Relaxed structures from a DFT study of these cases:
- MoO2Cl2 adsorbed on a full inhibitor layer of 1,3-diisopropylimidazol-2-ylidene (bound by IiPr → C9H15N2* + ½ H2; 2.0 per nm²) on bare Mo(110)
- the reaction MoO2Cl2 → MoOCl2* + O* at a full inhibitor layer of 1,3-diisopropylimidazol-2-ylidene (bound by IiPr → C9H15N2* + ½ H2; 2.0 per nm²) on bare Mo(110)
- the reaction MoO2Cl2 → MoO2Cl* + Cl* at a full inhibitor layer of 1,3-diisopropylimidazol-2-ylidene (bound by IiPr → C9H15N2* + ½ H2; 2.0 per nm²) on bare Mo(110)
- the reaction [C9H15N2]* + MoO2Cl2 → Cl* + [C9H15N2]MoO2Cl* at a full inhibitor layer of 1,3-diisopropylimidazol-2-ylidene (bound by IiPr → C9H15N2* + ½ H2; 2.0 per nm²) on bare Mo(110)
- the reaction MoO2Cl2 → MoO2Cl* + Cl* at a full inhibitor layer of 1,3-diisopropylimidazol-2-ylidene (bound by IiPr → C9H15N2* + ½ H2; 2.0 per nm²), less one molecule per cell, on bare Mo(110)

They can include metastable forms and reference structures, such as a clean host or a free molecule. Learned potentials proposed many of the starting structures, and made any amorphous part.

A slab (C18Cl2H30Mo89N4O2), relaxed in r2SCAN+rVV10 with the first 44 atoms held:
145
Lattice="12.9631 0 0 -6.1003 11.8623 0 0 0 25" pbc="T T F"
Mo 6.482 0 6
Mo 9.15 0.539 6
Mo 11.819 1.078 6
Mo 1.525 1.618 6
Mo 4.194 2.157 6
Mo 6.863 2.696 6
Mo 9.532 3.235 6
Mo -0.762 3.774 6
Mo 1.906 4.314 6
Mo 4.575 4.853 6
Mo 7.244 5.392 6
Mo -3.05 5.931 6
Mo -0.381 6.47 6
Mo 2.288 7.01 6
Mo 4.957 7.549 6
Mo 7.625 8.088 6
Mo -2.669 8.627 6
Mo 0 9.166 6
Mo 2.669 9.706 6
Mo 5.338 10.245 6
Mo -4.957 10.784 6
Mo -2.288 11.323 6
Mo 0 0 8.223
Mo 2.669 0.539 8.223
Mo 5.338 1.078 8.223
Mo 8.007 1.618 8.223
Mo 10.676 2.157 8.223
Mo 0.381 2.696 8.223
Mo 3.05 3.235 8.223
Mo 5.719 3.774 8.223
Mo 8.388 4.314 8.223
Mo -1.906 4.853 8.223
Mo 0.763 5.392 8.223
Mo 3.431 5.931 8.223
Mo 6.1 6.47 8.223
Mo 8.769 7.01 8.223
Mo -1.525 7.549 8.223
Mo 1.144 8.088 8.223
Mo 3.813 8.627 8.223
Mo 6.482 9.166 8.223
Mo -3.813 9.706 8.223
Mo -1.144 10.245 8.223
Mo 1.525 10.784 8.223
Mo 4.194 11.323 8.223
Mo 6.477 0.02 10.414
Mo 11.79 1.061 10.448
Mo 1.516 1.637 10.439
Mo 6.871 2.661 10.445
Mo 1.92 4.311 10.437
Mo 4.536 4.865 10.405
Mo 7.245 5.41 10.445
Mo 2.274 6.998 10.425
Mo -2.666 8.62 10.432
Mo 2.684 9.708 10.442
Mo -4.944 10.779 10.443
Mo 9.149 0.525 10.492
Mo 4.185 2.156 10.48
Mo 9.522 3.248 10.459
Mo -0.759 3.777 10.469
Mo -3.048 5.933 10.487
Mo -0.371 6.483 10.48
Mo 4.951 7.547 10.462
Mo 7.639 8.096 10.46
Mo -0.018 9.195 10.457
Mo 5.346 10.24 10.467
Mo -2.268 11.322 10.474
Mo 5.649 3.911 12.47
Mo 1.138 8.157 12.512
Mo -1.116 10.246 12.538
Mo 7.937 1.672 12.628
Mo 10.737 2.095 12.641
Mo 0.378 2.707 12.554
Mo -1.938 4.771 12.586
Mo 6.141 6.496 12.649
Mo 8.772 6.976 12.585
Mo 3.83 8.6 12.607
Mo -6.051 11.836 12.597
Mo 2.642 0.515 12.682
Mo 8.444 4.311 12.686
Mo 0.794 5.31 12.699
Mo 3.393 5.971 12.715
Mo -1.445 7.47 12.738
Mo 6.383 9.102 12.665
Mo -3.797 9.666 12.667
Mo 1.523 10.829 12.681
Mo 4.138 11.363 12.697
Mo 5.367 1.145 12.768
Mo 2.974 3.121 12.803
O 5.119 5.261 13.985
C 0.136 7.117 14.279
C 7.278 10.153 14.278
C 10.711 0.632 14.632
C 2.132 5.926 14.642
C 2.488 7.373 14.576
N 1.199 8.065 14.6
C 1.342 0.363 14.694
H 10.803 1.761 14.689
Mo 5.211 3.111 14.652
N 0.672 5.818 14.738
N -4.308 9.922 14.73
C -3.682 11.234 14.689
N 6.955 11.512 14.676
O 3.363 3.258 14.751
Cl 7.827 3.162 14.928
C 1.798 10.441 14.892
H -0.96 9.828 14.954
H 8.028 7.28 15.056
H 2.87 10.289 15.068
H 9.77 0.476 15.174
H -0.046 3.207 15.166
Cl 5.319 0.844 15.328
H 1.395 1.271 15.282
H 2.677 5.248 15.289
H 3.197 7.761 15.31
H -2.809 11.368 15.31
H 1.526 11.345 15.448
C 11.856 0.064 15.493
C 1.065 9.25 15.501
H -2.98 8.675 15.695
H 4.966 9.932 15.698
H -1.033 5.351 15.758
C -0.383 9.514 15.838
C 0.04 5.211 15.942
C -3.987 9.045 15.908
C 0.347 3.732 16.046
C 8.039 7.859 15.989
H 1.421 3.545 16.114
H 12.254 0.843 16.154
H 7.011 8.166 16.188
H -0.873 8.623 16.228
C 5.282 10.757 16.34
H 1.553 8.94 16.442
H -0.434 10.316 16.574
H 8.378 7.193 16.784
H -0.144 3.322 16.933
H 6.069 10.39 16.998
H 4.436 11.074 16.952
H 0.253 7.03 17.111
C 0.454 5.963 17.2
C -3.972 9.83 17.216
H -3.186 10.585 17.238
H 1.52 5.825 17.4
H -4.927 10.327 17.394
H -3.795 9.14 18.043
H -0.101 5.583 18.059

A slab (C18H30Mo88N4), relaxed in r2SCAN+rVV10 with the first 44 atoms held:
140
Lattice="12.9631 0 0 -6.1003 11.8623 0 0 0 25" pbc="T T F"
Mo 6.482 0 6
Mo 9.15 0.539 6
Mo 11.819 1.078 6
Mo 1.525 1.618 6
Mo 4.194 2.157 6
Mo 6.863 2.696 6
Mo 9.532 3.235 6
Mo -0.762 3.774 6
Mo 1.906 4.314 6
Mo 4.575 4.853 6
Mo 7.244 5.392 6
Mo -3.05 5.931 6
Mo -0.381 6.47 6
Mo 2.288 7.01 6
Mo 4.957 7.549 6
Mo 7.625 8.088 6
Mo -2.669 8.627 6
Mo 0 9.166 6
Mo 2.669 9.706 6
Mo 5.338 10.245 6
Mo -4.957 10.784 6
Mo -2.288 11.323 6
Mo 0 0 8.223
Mo 2.669 0.539 8.223
Mo 5.338 1.078 8.223
Mo 8.007 1.618 8.223
Mo 10.676 2.157 8.223
Mo 0.381 2.696 8.223
Mo 3.05 3.235 8.223
Mo 5.719 3.774 8.223
Mo 8.388 4.314 8.223
Mo -1.906 4.853 8.223
Mo 0.763 5.392 8.223
Mo 3.431 5.931 8.223
Mo 6.1 6.47 8.223
Mo 8.769 7.01 8.223
Mo -1.525 7.549 8.223
Mo 1.144 8.088 8.223
Mo 3.813 8.627 8.223
Mo 6.482 9.166 8.223
Mo -3.813 9.706 8.223
Mo -1.144 10.245 8.223
Mo 1.525 10.784 8.223
Mo 4.194 11.323 8.223
Mo 6.472 0.026 10.41
Mo 1.509 1.62 10.441
Mo 9.533 3.25 10.443
Mo 1.924 4.316 10.422
Mo 2.291 6.985 10.438
Mo -2.668 8.618 10.432
Mo 2.684 9.708 10.443
Mo 9.147 0.531 10.479
Mo 11.798 1.067 10.452
Mo 4.18 2.152 10.474
Mo 6.864 2.703 10.46
Mo -0.757 3.779 10.476
Mo 4.591 4.851 10.451
Mo 7.236 5.389 10.456
Mo -3.041 5.939 10.492
Mo -0.374 6.486 10.494
Mo 4.953 7.542 10.451
Mo 7.633 8.088 10.475
Mo -0.014 9.197 10.457
Mo 5.349 10.24 10.466
Mo -4.948 10.773 10.457
Mo -2.292 11.309 10.471
Mo -1.123 10.287 12.548
Mo 5.338 1.119 12.577
Mo 7.956 1.65 12.563
Mo 0.416 2.719 12.566
Mo 3.049 3.218 12.569
Mo 5.687 3.83 12.608
Mo 8.387 4.295 12.604
Mo -1.948 4.778 12.601
Mo 6.073 6.451 12.614
Mo 8.774 6.985 12.588
Mo 1.13 8.19 12.552
Mo 3.815 8.619 12.612
Mo -6.044 11.848 12.601
Mo 2.679 0.55 12.735
Mo 10.723 2.11 12.66
Mo 0.764 5.317 12.709
Mo 3.368 5.976 12.669
Mo -1.472 7.483 12.732
Mo 6.384 9.088 12.668
Mo -3.796 9.681 12.672
Mo 1.527 10.848 12.721
Mo 4.148 11.357 12.681
C 0.086 7.156 14.296
C 7.3 10.163 14.264
C 10.695 0.611 14.633
C 2.127 6.003 14.633
C 2.424 7.476 14.557
N 1.117 8.129 14.635
C 1.314 0.389 14.725
H 10.802 1.739 14.695
N 0.661 5.864 14.74
N -4.289 9.957 14.74
C -3.688 11.289 14.734
N 6.942 11.511 14.673
H -1.034 9.899 14.895
C 1.712 10.506 14.94
H 8.064 7.304 15.032
H 9.756 0.463 15.178
H 0.119 3.234 15.201
H 2.777 10.384 15.157
H 1.319 1.287 15.327
H 2.676 5.389 15.341
H 3.149 7.892 15.259
H -2.827 11.427 15.374
C 11.832 0.026 15.49
C 0.966 9.319 15.53
H 1.394 11.415 15.464
H 4.933 9.892 15.62
H -2.976 8.708 15.722
H -1.02 5.312 15.757
C -0.486 9.623 15.811
C -3.987 9.072 15.916
C 0.058 5.248 15.951
C 8.05 7.876 15.968
C 0.45 3.79 16.087
H 7.014 8.169 16.144
H 12.216 0.785 16.183
H 1.53 3.665 16.197
H -1.008 8.77 16.243
C 5.254 10.69 16.294
H 1.419 9.008 16.487
H -0.536 10.471 16.496
H 8.378 7.208 16.766
H 6.04 10.293 16.936
H 4.411 10.989 16.919
H -0.039 3.361 16.965
H 0.093 7.089 17.096
C 0.406 6.05 17.197
C -4.008 9.842 17.234
H -3.219 10.591 17.291
H 1.482 6.028 17.39
H -4.965 10.344 17.386
H -0.1 5.625 18.066
H -3.863 9.142 18.058

A slab (C18Cl2H30Mo89N4O2, net moment 0.8 μB), relaxed in r2SCAN+rVV10 with the first 44 atoms held:
145
Lattice="12.9631 0 0 -6.1003 11.8623 0 0 0 25" pbc="T T F"
Mo 6.482 0 6
Mo 9.15 0.539 6
Mo 11.819 1.078 6
Mo 1.525 1.618 6
Mo 4.194 2.157 6
Mo 6.863 2.696 6
Mo 9.532 3.235 6
Mo -0.762 3.774 6
Mo 1.906 4.314 6
Mo 4.575 4.853 6
Mo 7.244 5.392 6
Mo -3.05 5.931 6
Mo -0.381 6.47 6
Mo 2.288 7.01 6
Mo 4.957 7.549 6
Mo 7.625 8.088 6
Mo -2.669 8.627 6
Mo 0 9.166 6
Mo 2.669 9.706 6
Mo 5.338 10.245 6
Mo -4.957 10.784 6
Mo -2.288 11.323 6
Mo 0 0 8.223
Mo 2.669 0.539 8.223
Mo 5.338 1.078 8.223
Mo 8.007 1.618 8.223
Mo 10.676 2.157 8.223
Mo 0.381 2.696 8.223
Mo 3.05 3.235 8.223
Mo 5.719 3.774 8.223
Mo 8.388 4.314 8.223
Mo -1.906 4.853 8.223
Mo 0.763 5.392 8.223
Mo 3.431 5.931 8.223
Mo 6.1 6.47 8.223
Mo 8.769 7.01 8.223
Mo -1.525 7.549 8.223
Mo 1.144 8.088 8.223
Mo 3.813 8.627 8.223
Mo 6.482 9.166 8.223
Mo -3.813 9.706 8.223
Mo -1.144 10.245 8.223
Mo 1.525 10.784 8.223
Mo 4.194 11.323 8.223
Mo 6.478 0.02 10.416
Mo 11.792 1.061 10.447
Mo 1.518 1.64 10.44
Mo 6.87 2.663 10.447
Mo 1.919 4.314 10.432
Mo 4.532 4.864 10.409
Mo 7.244 5.409 10.448
Mo 2.272 7 10.425
Mo -2.667 8.62 10.432
Mo 2.684 9.708 10.442
Mo -4.943 10.778 10.442
Mo 9.149 0.524 10.49
Mo 4.187 2.155 10.48
Mo 9.522 3.248 10.459
Mo -0.758 3.778 10.468
Mo -3.048 5.933 10.488
Mo -0.373 6.484 10.48
Mo 4.951 7.548 10.462
Mo 7.64 8.095 10.46
Mo -0.019 9.195 10.457
Mo 5.347 10.24 10.467
Mo -2.269 11.322 10.474
Mo 0.379 2.711 12.549
Mo 5.638 3.906 12.477
Mo 1.139 8.158 12.513
Mo -1.117 10.244 12.54
Mo 7.94 1.67 12.629
Mo 10.739 2.092 12.639
Mo -1.938 4.772 12.585
Mo 8.772 6.977 12.587
Mo 3.832 8.6 12.605
Mo -6.048 11.836 12.596
Mo 2.647 0.516 12.678
Mo 8.448 4.309 12.687
Mo 0.795 5.313 12.7
Mo 3.392 5.97 12.716
Mo 6.141 6.496 12.651
Mo -1.446 7.472 12.739
Mo 6.383 9.103 12.667
Mo -3.797 9.664 12.666
Mo 1.527 10.827 12.681
Mo 4.14 11.364 12.696
Mo 5.375 1.135 12.763
Mo 2.981 3.131 12.827
O 5.111 5.278 13.981
C 0.132 7.119 14.28
C 7.282 10.155 14.276
C 10.714 0.635 14.63
C 2.129 5.928 14.643
C 2.484 7.374 14.575
N 1.196 8.068 14.601
C 1.345 0.366 14.692
H 10.81 1.764 14.687
Mo 5.243 3.125 14.669
O 3.359 3.26 14.74
N 0.669 5.821 14.739
N -4.305 9.925 14.729
C -3.68 11.237 14.686
N 6.958 11.515 14.674
Cl 7.857 3.125 14.923
C 1.796 10.443 14.894
H -0.962 9.829 14.955
H 8.056 7.273 15.063
H 2.868 10.293 15.073
H 9.773 0.482 15.173
H -0.041 3.207 15.163
Cl 5.307 0.844 15.317
H 1.398 1.275 15.279
H 2.675 5.247 15.286
H 3.196 7.764 15.305
H -2.806 11.373 15.305
H 1.521 11.348 15.446
C 11.857 0.064 15.491
C 1.063 9.252 15.503
H -2.975 8.691 15.706
H 4.965 9.932 15.686
H -1.037 5.348 15.756
C -0.385 9.517 15.839
C 0.036 5.211 15.941
C -3.985 9.054 15.912
C 0.347 3.733 16.046
C 8.049 7.861 15.99
H 1.422 3.549 16.116
H 12.255 0.839 16.156
H 7.016 8.162 16.171
H -0.874 8.626 16.232
C 5.28 10.754 16.333
H 1.551 8.942 16.443
H -0.435 10.321 16.573
H 8.381 7.205 16.797
H -0.144 3.321 16.93
H 4.433 11.069 16.944
H 6.065 10.382 16.991
H 0.237 7.03 17.112
C 0.447 5.964 17.2
C -3.983 9.844 17.217
H -3.205 10.607 17.238
H 1.514 5.835 17.396
H -4.943 10.331 17.389
H -3.801 9.159 18.047
H -0.103 5.578 18.059

A slab (C18Cl2H30Mo89N4O2), relaxed in r2SCAN+rVV10 with the first 44 atoms held:
145
Lattice="12.9631 0 0 -6.1003 11.8623 0 0 0 25" pbc="T T F"
Mo 6.482 0 6
Mo 9.15 0.539 6
Mo 11.819 1.078 6
Mo 1.525 1.618 6
Mo 4.194 2.157 6
Mo 6.863 2.696 6
Mo 9.532 3.235 6
Mo -0.762 3.774 6
Mo 1.906 4.314 6
Mo 4.575 4.853 6
Mo 7.244 5.392 6
Mo -3.05 5.931 6
Mo -0.381 6.47 6
Mo 2.288 7.01 6
Mo 4.957 7.549 6
Mo 7.625 8.088 6
Mo -2.669 8.627 6
Mo 0 9.166 6
Mo 2.669 9.706 6
Mo 5.338 10.245 6
Mo -4.957 10.784 6
Mo -2.288 11.323 6
Mo 0 0 8.223
Mo 2.669 0.539 8.223
Mo 5.338 1.078 8.223
Mo 8.007 1.618 8.223
Mo 10.676 2.157 8.223
Mo 0.381 2.696 8.223
Mo 3.05 3.235 8.223
Mo 5.719 3.774 8.223
Mo 8.388 4.314 8.223
Mo -1.906 4.853 8.223
Mo 0.763 5.392 8.223
Mo 3.431 5.931 8.223
Mo 6.1 6.47 8.223
Mo 8.769 7.01 8.223
Mo -1.525 7.549 8.223
Mo 1.144 8.088 8.223
Mo 3.813 8.627 8.223
Mo 6.482 9.166 8.223
Mo -3.813 9.706 8.223
Mo -1.144 10.245 8.223
Mo 1.525 10.784 8.223
Mo 4.194 11.323 8.223
Mo 6.482 0.002 10.392
Mo 11.797 1.07 10.445
Mo 1.524 1.645 10.449
Mo 9.527 3.252 10.442
Mo 1.919 4.321 10.428
Mo 2.283 6.984 10.433
Mo -2.674 8.623 10.419
Mo 2.691 9.696 10.442
Mo -4.943 10.782 10.441
Mo 9.143 0.539 10.484
Mo 4.193 2.166 10.484
Mo 6.848 2.674 10.475
Mo -0.759 3.781 10.471
Mo 4.559 4.839 10.48
Mo 7.234 5.393 10.452
Mo -3.047 5.941 10.478
Mo -0.376 6.486 10.486
Mo 4.949 7.533 10.459
Mo 7.636 8.096 10.452
Mo -0.017 9.185 10.452
Mo 5.347 10.243 10.454
Mo -2.273 11.324 10.469
Mo -1.128 10.218 12.537
Mo 7.984 1.649 12.558
Mo 0.373 2.725 12.554
Mo 8.419 4.301 12.596
Mo -1.952 4.788 12.59
Mo 6.153 6.528 12.605
Mo 8.777 6.999 12.582
Mo 1.136 8.173 12.551
Mo 3.822 8.636 12.588
Mo -6.056 11.849 12.592
Mo 2.631 0.522 12.675
Mo 5.38 1.047 12.704
Mo 10.724 2.11 12.659
Mo 5.703 3.83 12.692
Mo 0.757 5.316 12.703
Mo 3.354 5.948 12.722
Mo -1.489 7.484 12.721
Mo 6.382 9.112 12.654
Mo -3.804 9.679 12.658
Mo 1.543 10.813 12.673
Mo 4.142 11.365 12.684
Mo 3.021 3.185 12.755
C 0.021 7.172 14.281
C 7.272 10.168 14.269
C 10.691 0.627 14.628
Cl 5.123 5.566 14.636
C 2.346 7.438 14.581
N 1.067 8.124 14.636
C 1.321 0.38 14.695
O 5.075 0.763 14.719
H 10.771 1.758 14.697
N 0.554 5.87 14.731
C 2.011 5.978 14.656
N -4.313 9.945 14.724
C -3.698 11.261 14.69
N 6.939 11.523 14.669
Mo 4.955 2.586 14.824
O 3.172 2.998 14.796
H -1.084 9.84 14.84
C 1.697 10.509 14.899
H 8.018 7.292 15.025
H 9.751 0.461 15.168
H -0.053 3.243 15.178
H 2.755 10.389 15.152
H 1.371 1.3 15.265
H 3.097 7.847 15.26
H -2.794 11.415 15.265
H 2.527 5.325 15.351
H 1.36 11.432 15.386
C 11.835 0.06 15.487
C 0.93 9.341 15.505
H -1.167 5.35 15.698
H -2.996 8.674 15.674
H 4.932 9.93 15.663
C -0.52 9.661 15.77
C -0.097 5.259 15.925
C -3.998 9.05 15.892
C 8.023 7.868 15.959
C 0.263 3.796 16.072
H 6.993 8.175 16.149
H 12.227 0.832 16.159
H 1.335 3.646 16.211
H -1.03 8.845 16.282
C 5.261 10.74 16.319
Cl 6.63 3.068 16.384
H -0.577 10.573 16.363
H 1.374 9.042 16.469
H 8.35 7.196 16.754
H -0.267 3.381 16.932
H 4.425 11.053 16.945
H 6.052 10.354 16.961
H -0.053 7.102 17.071
C 0.234 6.055 17.179
C -3.977 9.821 17.207
H -3.212 10.597 17.22
H 1.304 6.006 17.4
H -4.942 10.289 17.41
H -0.304 5.641 18.032
H -3.764 9.127 18.021
